DFT results

Crystal, System, Functional, Remark, "Core-level Hf 4f7/2 binding energy (from the vacuum level of the adsorbate-free surface, calibrated to one measured line) [eV]"
hydroxylated (-111) surface of monoclinic HfO2 with 2.3 terminal and 2.3 bridging OH groups per nm², "surface Hf atom (bonded to 6 O, and to N of the adsorbate; 1.8 Å below the adsorbate-free surface's top heavy atom; one of 2 alike) beside the adsorbed product of the step O-H* + Ga(NMe2)3 → O-Ga(NMe2)2* + HNMe2, adsorption density 0.76 nm⁻²", r2SCAN ΔSCF on r2SCAN+rVV10 geometries, "its lab check passed, but had no case like this; its calibration, in a metal, may not carry over; the product may have lower forms; less sure for a transition metal in a compound", 21.42